Computed values

PET-OMat-S (machine-learned potential) gives Hf3Ru2Co (space group P4/mmm) (remark: without LO-TO splitting) a highest Γ-point phonon frequency of 201 cm-1.
r²SCAN+SOC predicts that CaAuZn2Si (space group I4mm) (-1.2% uniaxial strain along [100]) has a volume per atom of 18 Å³ per atom.
GGA-PBEsol predicts that Ti3VC2Sn2 (space group No. 156) has a lowest ω_opt(Γ) (< 0 if imaginary) of 72.15 cm-1, a ρab (phonon-limited, 300 K) of 17.16 micro-ohm cm, a 300 K lattice-scattering resistivity along c of 61.00 micro-ohm cm, an electron-phonon coupling strength λ of 0.356 and an electronic MFP λe (T = 300 K) of 6.690 nm.
mBEEF predicts that PrSF (space group No. 129) has a magnetic moment of 0.7 μ_B/atom.